Simulation summary

elemental rhodium in Fm-3m, randomly placed Br atoms on Rh sites, 2.9 per 100 lattice sites / DFT-PBEsol / shortest distance from Br to the nearest Br 3.05 Å / shortest distance from Br to the nearest Rh 2.47 Å / shortest distance from Rh to the nearest Rh 2.59 Å